Calculated properties

Task: estimate the MACE-MPA-0 (machine-learned potential) result for RuMnO4 (Cmmm) (remark: without LO-TO splitting).
Answer: highest zone-center phonon 538 cm⁻¹

Q: What does SevenNet-l3i5 (machine-learned potential) give for TiMoN2 (P-6m2) (remark: without LO-TO splitting)?
A: The highest zone-center phonon is 610 cm⁻¹.

Q: What does PET-OMAD-S+D3(BJ) (machine-learned potential) give for InGaAlAs3 (Imm2) (remark: without LO-TO splitting)?
A: The highest zone-center phonon is 364 cm⁻¹.

Q: What does PET-OMAD-S (machine-learned potential) give for Pb4S2SeTe (R3m) (remark: without LO-TO splitting)?
A: The highest zone-center phonon is 206 cm⁻¹.

Task: estimate the PET-OMat-S (machine-learned potential) result for AuInTe2 (R3m) (remark: without LO-TO splitting).
Answer: highest zone-center phonon 165 cm⁻¹

Task: estimate the PBEsol+D3 result for AgBiPCl (R3m) (remark: without LO-TO splitting).
Answer: highest zone-center phonon 295 cm⁻¹

Task: estimate the rev-vdW-DF2 result for Zn3CdCl8 (R-3m) (remark: without LO-TO splitting).
Answer: highest zone-center phonon 258 cm⁻¹

Task: estimate the PET-OMat-S (machine-learned potential) result for Ag2CuSn (Pmn21) (remark: without LO-TO splitting).
Answer: highest zone-center phonon 160 cm⁻¹